Formula  Symmetry  Case  Method  Calculated band gap E_g [eV]
I2O5  P21/c  +3% biaxial strain in the (010) plane  HSE06@PBE  4.08